Computed values

## GaTa4Se8 (F-43m), r2SCAN structure
GGA-PBEsol results
ballistic conductance per area (across the (001) plane): 0.161 ×10¹⁵ S/m²
ballistic conductance per area (across the (110) plane): 0.153 ×10¹⁵ S/m²
ballistic conductance per area (across the (111) plane): 0.147 ×10¹⁵ S/m²

## parallel-aligned WSe2 bilayer undergoing in-plane interlayer translation from AbA BcB to AbA CaC registry, compressed along the stacking direction at 8 GPa, stacking written bottom first, anions in caps
HSE06-D3(BJ) on r2SCAN+rVV10 geometries results
remark: not checked against measurements
change in the electrostatic potential step (vacuum above minus below): 255.3 mV
switchable 2D polarization (half the magnitude of the change in the vertical dipole per area): 1.130 pC/m

## isolated zinc adatom on a two-layer pseudomorphic zinc film on the (111) surface of copper
r2SCAN+rVV10 results
remark: the added element's arrangement is assumed
distance to the nearest Zn atom (at its lowest site): 2.78 Å
height above the clean surface's outermost atom (at its lowest site): 2.40 Å
Bader charge (at its lowest site): 0.03 e
magnitude of its Hirshfeld spin moment (at its lowest site): 0.00 μB
energy in the hcp hollow less that in the fcc hollow: 0.005 eV

## Sr and Hf co-doped wurtzite GaN (4.17% and 4.17% of cation sites, respectively), zero external stress, random alloy modelled by one Ga44Sr2Hf2N48 SQS
LDA results
remark: not checked against measurements
electromechanical coupling kt²: 2.7 %

## oxygen vacancy with 2 incorporated fluorine atoms near the interface of amorphous Al2O3 on amorphous InGaZn4O7, in the amorphous Al2O3, 0.7 Å away from interface 1
HISS results
remark: one site in one model; includes a wider rearrangement of the stack; a lower structure may be missing; not checked against measurements
binding energy (positive if bound) relative to 2 free F atoms (Fermi level at the VBM of amorphous InGaZn4O7): 3.12 eV
binding energy (positive if bound) relative to 2 free F atoms (Fermi level at mid-gap of amorphous InGaZn4O7): 6.51 eV
binding energy (positive if bound) relative to 2 free F atoms (Fermi level at the CBM of amorphous InGaZn4O7): 9.91 eV

## clean Si(001)-2×1, with its top layer of Ge, neutral C atom on Si's site, 2.36 nm² cell
rev-vdW-DF2//r2SCAN+rVV10 results
remark: r2SCAN+rVV10 missed its lab check
segregation energy from the ninth atomic layer to the second atomic layer (negative if favourable): -0.11 eV
segregation energy from the ninth atomic layer to the third atomic layer (between the dimer rows) (negative if favourable): 0.13 eV
segregation energy from the ninth atomic layer to the third atomic layer (under a dimer row) (negative if favourable): -0.60 eV
segregation energy from the ninth atomic layer to the fourth atomic layer (between the dimer rows) (negative if favourable): 0.10 eV
segregation energy from the ninth atomic layer to the fourth atomic layer (under a dimer row) (negative if favourable): -0.51 eV
segregation energy from the ninth atomic layer to the sixth atomic layer (negative if favourable): -0.06 eV

## amorphous SiO2 film surface with an areal OH density of 4.1/nm², HfCl4 adsorbed, 1.45 nm² supercell
transition-state theory on rev-vdW-DF2//r2SCAN+rVV10 results
remark: not checked against measurements; one patch of a glass that a learned potential made; the slab has a lower form
Arrhenius activation energy of molecular desorption (250 °C): 0.92 eV
log10 of the rate constant of molecular desorption in s⁻¹ (150 °C): 6.4
log10 of the rate constant of molecular desorption in s⁻¹ (250 °C): 8.5
log10 of the rate constant of molecular desorption in s⁻¹ (350 °C): 9.9
log10 of the rate constant of molecular desorption in s⁻¹ (450 °C): 10.9

## clean (0001) facet of Ru, reaction [C4H7O]* + Hf(MeCp)2Me(OMe) → Me* + [C4H7O]Hf(MeCp)2(OMe)* (Hf(MeCp)2Me(OMe) = methoxo(methyl)bis(methylcyclopentadienyl)hafnium) at a full inhibitor layer of butanal (bound by butanal → C4H7O* + ½ H2; 3.8 per nm²), 10 Pa gas pressure, 1.57 nm² cell
transition-state theory on r2SCAN+rVV10 results
remark: not checked against measurements; a product has no bond to the surface, and might desorb; an unconfirmed saddle; with estimated vibrations
log10 of the reverse rate constant in s⁻¹ (250 °C): -1.6

## hexafluorobutadiene adsorbed on Si(111), with one CH3 on each top Si atom, coverage 0.87 per nm², intact
ωB97M-V//r2SCAN+rVV10 results
remark: not checked against measurements
adsorption energy (negative if bound): -0.37 eV

## cleavage of the GeBr2–Br bond in gas-phase GeBr3
r2SCAN-D4//ωB97X-D3(BJ) results
remark: not checked against measurements
bond dissociation energy at 0 K: 1.70 eV

## (0001)-oriented beta-Si3N4 with 6.0 NH2 plus 6.0 NH per nm² of surface, recoil ejection of H from the surface, hydrogen at the very top of the slab, attached through 1 H–N bond, recoiling perpendicularly outward, 0 K, 1.50 nm² cell
HSE06 on r2SCAN geometries results
remark: not checked against measurements
frozen-atom removal energy (to take neutral H far away with every atom frozen): 4.97 eV

## lone Ag atom on a substrate-free pristine 1H-MoSe2 single layer
HSE06+rVV10 on r2SCAN+rVV10 geometries results
remark: not checked against measurements
barrier to pass through the sheet from where it lands: 3.77 eV

## the reactant complex of the gas-phase reaction CH3C(O)OH + cyclo[OSiH2OSiH2OSiH2] → CH3C(O)OSiH2OSiH2OSiH2OH, singlet; second reactant: a molecular model of a siloxane ring of three Si; surface modeled: silica
PBE0-D3(BJ)//ωB97X-D3(BJ) results
remark: not checked against measurements
enthalpy at 298 K relative to the separated reactants: -27.0 kJ/mol

## Pt substituting for one Ti atom 1.3 Å beneath the Si-terminated (021) surface of C49-TiSi2, axes a < c < b, Pt relaxes off the site
RPBE on rescaled rev-vdW-DF2 geometries results
remark: the same calculation in rev-vdW-DF2 missed its lab check on pure metals; the real surface would probably be partly covered by its own adatoms
substitution energy (Pt taken from solid Pt, Ti returned to solid Ti): 0.92 eV
segregation energy (from the like site 4.5 Å deep, negative if this site is favored): -1.31 eV

## amorphous In-Ga-O with In:Ga = 3:1, Ga atom (bonded to 4 O; 3.39 Å from the defect) at an O vacancy (charge +2; the missing O was bonded to 2 In and 1 Ga; nearest metals In at 2.4 Å, In at 2.5 Å, Ga at 3.0 Å, In at 3.2 Å and Ga at 3.4 Å)
LAK on r2SCAN geometries results
remark: such values missed their lab check; a learned potential made the glass
quadrupole coupling C_Q of ⁷¹Ga: -15.2 MHz

## amorphous In-Ga-Zn-O (In:Ga:Zn = 2:1:2), Zn atom (bonded to 4 O; 3.69 Å from the defect) at an O vacancy (charge 0; the missing O was bonded to 1 In, 1 Ga and 2 Zn; nearest metals Zn at 1.6 Å, Ga at 1.8 Å, Zn at 1.8 Å, In at 2.9 Å and Zn at 3.4 Å)
r²SCAN results
remark: such values missed their lab check; a learned potential made the glass; the sign means little, as η is near 1
quadrupole coupling C_Q of ⁶⁷Zn: -27.5 MHz
field-gradient asymmetry η: 0.94

## reaction NbOCl3(g) + e⁻ → NbOCl2⁻(g) + Cl(g)
CCSD(T)//ωB97X-D3(BJ) results
remark: not checked against measurements; some of this molecule's thresholds have a large triples correction; a ground state's spin is unsure
thermochemical threshold energy at 0 K: 2.39 eV

## gas-phase reaction Y(mmp)3 → Y(mmp)2 + mmp, mmp: 1-methoxy-2-methyl-2-propoxo
a collision-limit estimate on PBE0-D3(BJ) results
remark: not checked against measurements; the functionals disagree widely
log10 of an upper bound on the high-pressure rate constant in s⁻¹ (200 °C): -36.0
log10 of an upper bound on the high-pressure rate constant in s⁻¹ (300 °C): -26.0
log10 of an upper bound on the high-pressure rate constant in s⁻¹ (400 °C): -19.0

## free-standing Janus MoSSe ML (2H) containing Se at one Mo site
HSE results
remark: such values missed their lab check
transition level above valence band (-1/-2): 2.51 eV
transition level below conduction band (-1/-2): -0.41 eV
transition level relative to the vacuum level (-1/-2): -3.56 eV

## the gas-phase dissociative ionization e⁻ + Co(CO)4 → Co(CO)3 + CO⁺ + 2 e⁻
PBE0-D3(BJ)//ωB97X-D3(BJ) results
remark: not checked against measurements
thermochemical threshold energy at 0 K: 15.24 eV

## amorphous In-Zn-O with In:Zn = 1:2, O atom (bonded to 1 In and 3 Zn; 2.73 Å from the defect) at interstitial H (charge -1; as H on metal; nearest metals Zn at 1.6 Å, In at 2.3 Å, In at 2.5 Å, Zn at 2.8 Å and In at 3.1 Å)
LAK on r2SCAN geometries results
remark: such values missed their lab check; a learned potential made the glass; the structure isn't a minimum in HSE06; usually not the lowest form at this charge; includes a lasting rearrangement of the glass; the sign means little, as η is near 1
quadrupole coupling C_Q of ¹⁷O: 1.76 MHz

## monoclinic HfO2(001)/amorphous SiO2 stack, O atom (bonded to 1 Si at 1.64 Å and 2 Hf at 2.08 to 2.35 Å; at the interface) in a stack
HSE results
remark: one small model of the interface
intrinsic-atomic-orbital (IAO) charge of O (ground state): -0.86 e

## IrF6/Ir(211)
optB88-vdW//rev-vdW-DF2 results
remark: the same calculation in rev-vdW-DF2 missed its lab check on binding energies; some starts fell apart, so it may be short-lived
harmonic free energy of adsorption at 10 Pa (200 °C): -1.82 eV
harmonic free energy of adsorption at 10 Pa (300 °C): -1.57 eV
harmonic free energy of adsorption at 10 Pa (400 °C): -1.33 eV

## α-quartz GeO2 (P3_121), substitutional boron impurity at the germanium site, ground-state structure at each charge state q
r²SCAN results
remark: not checked against measurements
lowest principal value of the elastic dipole (positive if it expands the crystal) (charge -1, Fermi level at the valence band top): -7.7 eV
middle principal value of the elastic dipole (positive if it expands the crystal) (charge -1, Fermi level at the valence band top): -5.2 eV
highest principal value of the elastic dipole (positive if it expands the crystal) (charge -1, Fermi level at the valence band top): -2.7 eV